Computed values

HSE06 gives substitutional molybdenum on the aluminum site in sapphire (Al2O3) (total spin moment of 0 μB in the +3 charge state and 1 μB in the +2 charge state) (remark: such energies were too low in their lab check) a vertical emission energy if radiative (electron capture at charge +3) of 5.46 eV, a vertical photoionization energy (electron release from charge +2) of 7.85 eV, a vertical emission energy if radiative (hole capture at charge +2) of 0.26 eV and a vertical photoionization energy (hole release from charge +3) of 2.66 eV.
DD-r2SCAN predicts that the complex formed by substitutional yttrium on the hafnium site and an oxygen-site vacancy in monoclinic HfO2 in P21/c, No. 14 (oxygen site having 3 hafnium neighbours, mean distance 2.08 Å, excess of spin-up over spin-down worth 1 μB at charge 0 and 0 μB at charge -1) (remark: such values missed their lab check) has a vertical emission energy if radiative (electron capture at charge 0) of 0.61 eV and a vertical photoionization energy (electron release from charge -1) of 2.50 eV.
DD-r2SCAN gives the complex formed by antisite silicon on the carbon sublattice and interstitial fluorine in 4H-SiC (k-type C site, M = 1 μB (q = +2), M = 0 μB (q = +1), metastable structure at q = +1) (remark: one charge is never the lowest (negative U); such values missed their lab check) a vertical emission energy if radiative (electron capture at charge +2) of 2.20 eV and a vertical photoionization energy (hole release from charge +2) of 1.30 eV.
HSE06 predicts that the complex formed by a substitutional tin atom and a substitutional zinc atom in Si-I (total spin moment of 0 μB in the 0 charge state and 1 μB in the -1 charge state) (remark: such energies were too low in their lab check) has a vertical emission energy if radiative (electron capture at charge 0) of 0.56 eV, a vertical photoionization energy (electron release from charge -1) of 0.78 eV, a vertical emission energy if radiative (hole capture at charge -1) of 0.36 eV and a vertical photoionization energy (hole release from charge 0) of 0.58 eV.